Calculated properties

monoclinic InNi₃P₅ [P2/m] was studied in r2SCAN+rVV10, where its density equals 5.62 g/cc, its energy above the convex hull of competing phases equals 109 meV/atom, its cohesive energy (E_coh) equals 4.24 eV per atom and its density of states at the Fermi level equals 0.22 per eV per atom.
Within r²SCAN, tetragonal W₉C [I4/mmm] is found to have a density of 18.49 g/cc, an energy above the convex hull of competing phases of 147 meV/atom, a cohesive energy (E_coh) of 7.82 eV per atom and a density of states at the Fermi level of 0.53 per eV per atom.
tetragonal Ga₂BeTe₂ [I4₁/amd] was studied in r2SCAN+rVV10, where its density equals 5.24 g/cc, its energy above the convex hull of competing phases equals 61 meV/atom and its cohesive energy (E_coh) equals 3.28 eV per atom.
Within r²SCAN, InCrF6 [R-3] is found to have a density of 4.48 g/cc, an energy above the convex hull of competing phases of -1 meV/atom and a cohesive energy (E_coh) of 4.33 eV per atom.
trigonal Cu₂MnCr₂WSr₃ [P3̄m1] was studied in r²SCAN, where its density equals 5.20 g/cc, its energy above the convex hull of competing phases equals 159 meV/atom, its cohesive energy (E_coh) equals 3.37 eV per atom and its density of states at the Fermi level equals 0.45 per eV per atom.
Within r²SCAN, orthorhombic TiHf₂O₆ [Pbcn] is found to have a density of 8.08 g/cc and a cohesive energy (E_coh) of 7.45 eV per atom.
Within r²SCAN, trigonal GaCu₂Ge [P3m1] is found to have a density of 7.27 g/cc, an energy above the convex hull of competing phases of 48 meV/atom, a cohesive energy (E_coh) of 3.67 eV per atom and a density of states at the Fermi level of 0.18 per eV per atom.
Measurements on FeF3 (hexagonal) find a density of 3.52 g/cm³. Within r2SCAN+U, cubic iron trifluoride [Pm3̄m] is found to have a density of 3.27 g/cc and an energy above the convex hull of competing phases of 9 meV/atom.
Within r²SCAN, V12Cu6Si11 [C2/c] (no spin) is found to have a density of 5.93 g/cc, a cohesive energy (E_coh) of 4.93 eV per atom and a density of states at the Fermi level of 0.617 per eV per atom.
orthorhombic AlN₂O₆F [Fdd2] was studied in r2SCAN+rVV10, where its density equals 2.45 g/cc, its energy above the convex hull of competing phases equals 0 meV/atom and its cohesive energy (E_coh) equals 4.36 eV per atom.
Within r²SCAN, rhombohedral Ir₄Mn₃ [R3] is found to have a density of 15.83 g/cc, an energy above the convex hull of competing phases of 98 meV/atom, a cohesive energy (E_coh) of 5.77 eV per atom and a density of states at the Fermi level of 0.79 per eV per atom.
triclinic Fe₄S₃ [P1̄] was studied in r2SCAN+rVV10, where its density equals 4.38 g/cc, its energy above the convex hull of competing phases equals 93 meV/atom, its cohesive energy (E_coh) equals 4.50 eV per atom and its density of states at the Fermi level equals 0.13 per eV per atom.
Ag3O [P-3m1] was studied in r²SCAN, where its density equals 9.44 g/cc, its cohesive energy (E_coh) equals 2.86 eV per atom and its density of states at the Fermi level equals 0.523 per eV per atom.
Within r²SCAN, monoclinic TiSeF₈ [P2₁/c] is found to have a density of 3.06 g/cc, an energy above the convex hull of competing phases of -11 meV/atom and a cohesive energy (E_coh) of 4.15 eV per atom.
cubic Pb₄OS₃ [Pm3̄m] was studied in r2SCAN+rVV10, where its density equals 8.01 g/cc, its energy above the convex hull of competing phases equals 204 meV/atom, its cohesive energy (E_coh) equals 3.68 eV per atom and its density of states at the Fermi level equals 0.05 per eV per atom.
monoclinic ZrCo₃O₅ [Pc] was studied in r2SCAN+U, where its density equals 5.47 g/cc and its energy above the convex hull of competing phases equals 27 meV/atom.
BaZnAs2O5 [Cmcm] was studied in r²SCAN, where its density equals 4.84 g/cc and its cohesive energy (E_coh) equals 4.48 eV per atom.
Within r²SCAN, monoclinic Sn₃AlBa [P2/m] is found to have a density of 5.54 g/cc, an energy above the convex hull of competing phases of 10 meV/atom, a cohesive energy (E_coh) of 3.49 eV per atom and a density of states at the Fermi level of 0.12 per eV per atom.
monoclinic YSm₂LiTe₅ [C2/m] was studied in r²SCAN, where its density equals 5.66 g/cc and its energy above the convex hull of competing phases equals 5 meV/atom.
Within r²SCAN, monoclinic K₆Os₃Nb₃O₂₄B₄ [C2/m] is found to have a density of 4.91 g/cc, an energy above the convex hull of competing phases of 85 meV/atom and a cohesive energy (E_coh) of 5.72 eV per atom.
Within r2SCAN+rVV10, triclinic Au₃RuP₃ [P1] is found to have a density of 11.37 g/cc, an energy above the convex hull of competing phases of 80 meV/atom, a cohesive energy (E_coh) of 4.38 eV per atom and a density of states at the Fermi level of 0.21 per eV per atom.
orthorhombic AlOs₃Tc₄ [Pmm2] was studied in r²SCAN, where its density equals 14.55 g/cc, its energy above the convex hull of competing phases equals 128 meV/atom, its cohesive energy (E_coh) equals 6.72 eV per atom and its density of states at the Fermi level equals 0.77 per eV per atom.
trigonal PtBa₂SiO₆ [P3̄m1] was studied in r²SCAN, where its density equals 6.91 g/cc, its energy above the convex hull of competing phases equals 104 meV/atom and its cohesive energy (E_coh) equals 5.53 eV per atom.
Within r²SCAN, tetragonal Co₇FeLi₈Ge₈ [P4̄m2] is found to have a density of 5.23 g/cc, an energy above the convex hull of competing phases of 44 meV/atom, a cohesive energy (E_coh) of 3.60 eV per atom and a density of states at the Fermi level of 0.28 per eV per atom.